## PCl3 on clean Mo(110), coverage 0.89 per nm², reacted: split into P (on Mo) and 3 × Cl (on Mo), 3 P-Cl bonds opened
vdW-DF2 results
minimum P-Mo distance between adsorbate P and surface Mo: 2.42 angstrom

## PH adsorbed on the Mo/N-terminated (001) surface of β-Mo2N
rev-vdW-DF2 results
remark: the program warned about an electronic state
nearest surface Mo distance from adsorbate P: 2.52 angstrom
d_P–H of the adsorbed species: 1.43 angstrom